{"formula": "Mo3Si", "sg": "No. 223", "case": "bound Br–vacancy pair, with the vacancy on the Si site,, Br next to 12 Mo", "xc": "r2SCAN", "remark": "not checked against measurements; the small cell strains the interstitial, raising its energy", "Eb of interstitial Br to the vacancy (no ZPE, Eb > 0 for attraction) [eV]": 8.21, "interstitial Br–vacancy binding energy including zero-point energy (positive = attractive) [eV]": 8.24}
{"formula": "CoSi", "sg": "No. 198", "case": "bound Br–vacancy pair, with the vacancy on the Si site,, Br next to 7 Co and 6 Si", "xc": "r2SCAN", "remark": "not checked against measurements; the small cell strains the interstitial, raising its energy", "Eb of interstitial Br to the vacancy (no ZPE, Eb > 0 for attraction) [eV]": 8.21, "interstitial Br–vacancy binding energy including zero-point energy (positive = attractive) [eV]": 8.22}
{"formula": "RuSi", "sg": "No. 221", "case": "bound Br–vacancy pair, with the vacancy on the Si site,, Br next to 8 Ru and 6 Si", "xc": "r2SCAN", "remark": "not checked against measurements; the small cell strains the interstitial, raising its energy", "Eb of interstitial Br to the vacancy (no ZPE, Eb > 0 for attraction) [eV]": 5.77, "interstitial Br–vacancy binding energy including zero-point energy (positive = attractive) [eV]": 5.78}
{"formula": "TiAlN2", "sg": "I41/amd", "case": "Br trapped at a vacancy of Ti, Br next to 6 N and 3 Ti and 1 Al, one Al atom moved from its own site to a site of Ti", "xc": "RPBE on rescaled r2SCAN geometries", "remark": "not checked against measurements; the small cell strains the interstitial, raising its energy; the lone vacancy reconstructs, with one Al atom moved from its own site to a site of Ti", "Eb of interstitial Br to the vacancy (no ZPE, Eb > 0 for attraction) [eV]": 1.94, "Eb(Br–vacancy) for interstitial Br (positive = bound, incl. r²SCAN ZPE) [eV]": 1.94}